Calculations on the gas-phase dissociative electron attachment e⁻ + SiMe2(NiPr2) → SiMe(NiPr2) + CH3⁻ with PBE0-D3(BJ)//ωB97X-D3(BJ) (remark: not checked against measurements) yield a thermochemical threshold energy at 0 K of 2.24 eV. Calculations on the gas-phase dissociative ionization e⁻ + MoCl5(SMe2) → MoCl4(SMe2)⁺ + Cl + 2 e⁻ with PBE0-D3(BJ)//ωB97X-D3(BJ) (remark: not checked against measurements) yield a thermochemical threshold energy at 0 K of 9.88 eV. Calculations on ion-pair production in the gas phase (e + SnH₃I → SnH₂I⁺ + H⁻ + e) with B2GP-PLYP-D3(BJ)//ωB97X-D3(BJ) (remark: not checked against measurements) yield a thermochemical threshold energy at 0 K of 9.99 eV. With ωB97M-V//ωB97X-D3(BJ), we obtain for the gas-phase dissociative ionization e⁻ + La(OMe)3 → La(OMe)2⁺ + OCH3 + 2 e⁻ (remark: not checked against measurements) a thermochemical threshold energy at 0 K of 9.37 eV.